Calculated properties

Formula  Symmetry  System  Functional  Remark  Result
CaIrO3-type magnesium metagermanate  -  uniaxially strained by +2.25% along [010], zero transverse strain  r²SCAN  -  average nearest-neighbor distance 1.937 Å; minimum first-shell coordination distance d_min of O 1.906 Å; d_max from O to its first coordination shell 2.044 Å
Rb2GeSeTe  No. 11  -  GGA-PBEsol  -  mean atomic volume 38.3 Å3/atom
GaInZn2Sr  No. 107  -  PET-MAD-S 1.6 (machine-learned potential)  -  bulk modulus K 53 GPa
AlB3N3P  No. 160  -  GFN1-xTB (tight binding)  -  isotropic shear modulus μ (Hill approximation) 119.5 GPa; VRH Young's modulus 300.6 GPa; single-crystal elastic constant C11 363.7 GPa; single-crystal elastic constant C12 116.5 GPa; single-crystal elastic constant C13 96.79 GPa
Mn2SrSb2  No. 164  -  HSE12s  not the ground state; doubtful: it relaxed to a cell whose proportions differ from the given one's by over 8%  net magnetization 2.00 Bohr magnetons per atom
Al5Rh3Ru2  No. 123  -  r²SCAN  -  basal-plane resistivity due to electron-phonon scattering at room temperature 5.442 μΩ cm; phonon-limited resistivity along the c axis at room temperature 5.675 μΩ cm; electron-phonon coupling constant λ 0.172; electronic mean free path ℓ at room temperature 30.92 nm
gold(I) chloride (AuCl)  No. 141  ε_biax = +3% in the (001) plane  HSE06@PBE  -  theoretical minimum direct band gap 2.686 eV
Al2AuPt  No. 225  -  GGA-PBEsol  -  enthalpy of formation -0.62 eV/atom
CrTi4  No. 87  using the V4Cr cell parameters  r²SCAN  -  DOS within ~0.2 eV of E_F 1.122 states/eV per atom
GaInNa2S4  No. 82  -  DFT-LDA  without LO-TO splitting  highest-frequency Γ mode without LO–TO splitting 363 cm^-1
BiCdCsBr6  No. 149  -  SOGGA  -  isotropic shear modulus μ (Hill approximation) 4.08 GPa; VRH Young's modulus 11.01 GPa; single-crystal elastic constant C11 21.95 GPa; single-crystal elastic constant C12 12.37 GPa; single-crystal elastic constant C13 9.41 GPa
Be2Si2AsP3  No. 5  -  HSE  doubtful: it includes the strain energy of another functional's geometry  BeSiP2–BeSiAs2 mixing energy (I-42d endmembers as reference) 4.645 meV per atom
InLi2Cl3  No. 115  pressurized to 4 GPa  DFT-LDA  -  theoretical band gap E_g 2.94 eV
CuAuSi  No. 216  -  r2SCAN+D3(BJ)  -  mean atomic volume 15.7 Å3/atom
Al3Ga2InP6  No. 115  pressurized to 1 GPa  GGA-PBEsol  -  mean atomic volume 20.9 Å3/atom
HfMoSi2C4  P3m1  +2% biaxial strain in the (0001) plane  HSE  doubtful: the average over energy may be far from the value at the Fermi level itself, and can even change the other way  DOS within ~0.2 eV of E_F 0.253 states/eV per atom
YGe  No. 11  -  vdW-DF2  -  mean atomic volume 24.7 Å3/atom
AlK2NaF6  No. 225  -  r²SCAN  -  theoretical band gap E_g 8.19 eV
Cu3InY2O6  No. 12  pressurized to 12 GPa  GGA-PBEsol  -  lowest optical phonon frequency at Γ (imaginary shown as negative) -83.43 cm^-1; relative permittivity ε_r (electronic contribution, averaged over directions) 5.369; long-wavelength index of refraction (isotropic average) 2.317
Mg2SeTe  I-42d  +1.5% biaxial strain in the (100) plane  evGW0@PBEsol  -  theoretical band gap E_g 3.60 eV
indium monosulfide (InS)  No. 166  sheared by +1.5% between the [11-20] and [0001] axes  DFT-LDA  -  E_strain 0.239 meV per atom; shear stress τ 0.198 GPa
ScLiTe2  No. 164  -  GAM  -  mean atomic volume 27.7 Å3/atom
tantalum disulfide (TaS2)  No. 166  -  rVV10  -  DOS within ~0.4 eV of E_F 0.489 states/eV per atom; highest zone-center phonon frequency of the computed cell 361.2 cm^-1
In2Ga2AlN5  R3m  -  revPBE0  -  theoretical minimum direct band gap 2.284 eV
V5NbHf2S12  No. 1  -  GGA-PBEsol  without LO-TO splitting  highest-frequency Γ mode without LO–TO splitting 436 cm^-1
ordered ScAl0.5Ga0.5  No. 225  -  r²SCAN  -  enthalpy of formation -0.55 eV/atom
InV2HfC  No. 123  -  r2SCAN+SOC  -  mean atomic volume 14.9 Å3/atom
GaInAg2Se4  No. 82  -  DFT-LDA  doubtful: it includes the strain energy of another functional's geometry  enthalpy of formation -0.35 eV/atom
Zn2HgCdTe4  No. 8  -  TASK  -  harmonic mean of the directional hole effective masses 0.281 mₑ
InNaBr4  No. 82  -  GGA-PBEsol  doubtful  harmonic mean of the directional hole effective masses 2.091 mₑ
MgPb2S2Se  No. 164  using the Pb2CdS2Se cell parameters  DSH+SOC  -  theoretical band gap E_g 0.77 eV
Sc2N  No. 186  +3.6% biaxial strain parallel to (11-20), zero out-of-plane strain  HSE  without LO-TO splitting  highest-frequency Γ mode without LO–TO splitting 440 cm^-1